According to DFT-PBEsol, Lu4CuIn3 (P4/mmm) (+0.8% biaxial strain in the (001) plane) has a ⟨σ_∥⟩ (tension positive) of 0.672 GPa.
According to PET-OMat-S (machine-learned potential), Ge6SSe4Te (No. 156) has a Hill shear modulus of 19.32 GPa, a Hill-averaged Young's modulus of 48.62 GPa, a C11 of 78.17 GPa, a C12 of 23.87 GPa, a C13 of 24.70 GPa and a C33 of 31.28 GPa.
At the HSE06+D3 level, AsITe (No. 11) (+1.2% (100) biaxial strain) shows a maximum distance from As to its first-shell neighbors of 3.221 Å and a lattice strain Δd/d_0 of the (100) planes of -1.343 %.
At the DFT-r2SCAN level, Al5Co3GeIr3 (No. 35) shows a cell volume per atom of 12.5 Å3/atom.
At the DFT-HSE06 level, Bi2KO6Sc (No. 146) (R3 ordered phase, 50% dissimilar pairs) shows a mass per unit volume of 6.751 g/cm^3, an average distance from each atom to its closest neighbor of 2.150 Å, a cell parameter a of 5.761 Å and a cell parameter along the c axis of 30.70 Å.
At the TASK level, S6Se2Sn3Ti (No. 166) shows a theoretical bandgap energy of 0.95 eV.
Experimentally, unstrained MnS (α, Fm-3m) has an ordered moment of 5 μB (for Mn, 4.2 K). According to DFT-PBEsol, MnS (No. 166) (fixed MnSe cell) has a hole effective mass m_h* harmonically averaged over directions of 0.324 m0 and a maximum local spin moment of 4.238 μB.
According to MACE-MPA-0 (machine-learned potential), HfO6TaZr (No. 107) has a formation enthalpy of -3.23 eV atom⁻¹.